First-principles data

Compound, Space group, Functional, Lowest ω_opt(Γ) (< 0 if imaginary) [cm⁻¹]
O6Pb2SnZr, Fm-3m, PBEsol, -171.4